| formula | symmetry | functional | real part of the dielectric constant at a wavelength of 633 nm | absorptive part ε_2 of the complex permittivity for 633 nm light |
|---|---|---|---|---|
| LaAg₅Ga₂ intermetallic | Immm, orthorhombic | r2SCAN | -13 | 13 |
| Cu₃SnO₄ (copper tin oxide) | I-42m, tetragonal | r2SCAN+U | 2.0 | 2.4 |
| HfTiNbRh | P4mm | r2SCAN | -7.1 | 20 |
| Ag₃Ga₇ intermetallic | C2/m, monoclinic | r2SCAN | -36 | 28 |